| Crystal | Symmetry | Functional | Computed VBM–CBM gap [eV] |
|---|---|---|---|
| Ac2CrTeO8 | P-1 | HSE06 | 2.41 |
| Cl$_4$FeLiNa | No. 74 | HSE06 | 3.71 |